Simulation summary

harmonic transition-state theory on optB88-vdW//rev-vdW-DF2 run on surface step TaBr5* + Al* → TaBr4* + AlBr* on the Al-terminated Al3Ta(110) surface carrying 17.2 preadsorbed Al per nm², A = 1.4 nm² (remark: the same calculation in rev-vdW-DF2 missed its lab check on clean surfaces' barriers; the saddle has no imaginary mode on a rigid slab; may be too fast, as any rise to the separated fragments isn't counted) finished: log₁₀(k1/s⁻¹), forward step, per site with θ = 1 for each adsorbed reactant, T = 200 °C = 8.2, log₁₀(k1/s⁻¹), forward step, per site with θ = 1 for each adsorbed reactant, T = 300 °C = 8.8, log₁₀(k1/s⁻¹), forward step, per site with θ = 1 for each adsorbed reactant, T = 400 °C = 9.3
harmonic transition-state theory on RPBE//rev-vdW-DF2 run on reaction Ru(Me-amd)2(CO)2* + H* → Ru(Me-amd)(CO)2* + HMe-amd* on Ru(10-15) precovered with 11.8 H per nm², 1.69 nm² cell, HMe-amd: N,N'-dimethylacetamidine, Me-amd: N,N'-dimethylacetamidinate (remark: an adsorbed state may be short-lived; the barrier may be far too high, as the path may not begin at the reactant's lowest pose; the barrier may be too low, as DFT didn't follow the whole path; DFT didn't follow the whole path; may be too fast, as any rise to the separated fragments isn't counted) finished: log₁₀(k1/s⁻¹), forward step, per site with θ = 1 for each adsorbed reactant, T = 200 °C = -8.7, log₁₀(k1/s⁻¹), forward step, per site with θ = 1 for each adsorbed reactant, T = 300 °C = -5.0, log₁₀(k1/s⁻¹), forward step, per site with θ = 1 for each adsorbed reactant, T = 400 °C = -2.3
harmonic transition-state theory on rev-vdW-DF2 run on reaction Ir(EtCp)(cod)* → Ir(cyclo[CCH2CH2CHCHCH2CH2CH])(EtCp)* + H* on Ir(211), cod: 1,5-cyclooctadiene (remark: this method missed its lab check on barriers; an adsorbate's ring lies on the surface, and has nearly left its metal) finished: log₁₀ of the forward rate constant kf (s⁻¹) at 200 °C = 11.9, log₁₀ of the forward rate constant kf (s⁻¹) at 300 °C = 12.2, log₁₀ of the forward rate constant kf (s⁻¹) at 400 °C = 12.4, log10(k_rev/s⁻¹) at 300 °C, per site at unit coverages = -3.3
harmonic transition-state theory on r²SCAN+rVV10//rev-vdW-DF2 run on the reaction AlH2(CH3)* → AlH(CH3)* + H* on Al-terminated D023-ZrAl3(110) (remark: the same calculation in rev-vdW-DF2 missed its lab check on barriers) finished: log₁₀ of the forward rate constant kf (s⁻¹) at 200 °C = 9.8, log₁₀ of the forward rate constant kf (s⁻¹) at 300 °C = 10.5, log₁₀ of the forward rate constant kf (s⁻¹) at 400 °C = 11.0, log10(k_rev/s⁻¹) at 300 °C, per site at unit coverages = 11.5, log10 of the reaction probability per gas-surface collision at 300 °C = 0.0